DFT results

tetragonal ScAg3Sb2 (space group P4mm) by r2SCAN+rVV10 -> ΔE_f -0.35 eV atom⁻¹
cubic Y4RuCd (space group F-43m), (110) surface plane by r²SCAN -> surface energy σ 1.14 J/m2
Cu3Co3Se8 (space group R-3m) by r²SCAN -> total magnetic moment per atom 0.00 μB per atom
YRhOsS5 (space group C2/m) by r2SCAN+rVV10 -> total magnetic moment per atom 0.00 μB per atom
orthorhombic AlNbMoO7 (space group Pnma) by r2SCAN+rVV10 -> ΔE_f -2.64 eV atom⁻¹
rhombohedral AgInS2 (silver indium sulfide) (space group R-3m), (11-20) surface plane by r²SCAN -> surface energy σ 0.40 J/m2
orthorhombic LaCr3As3 (space group Pnma) by r2SCAN+rVV10 -> maximum local magnetic moment 3.39 μB, saturation magnetic polarisation J_s 0.00 T, spin polarization ratio at the Fermi energy (absolute value) 0.00 %
NiCo2F8 (space group P1) by r2SCAN+U -> mass density 3.70 g/cm³, energy relative to competing phases 40 meV per atom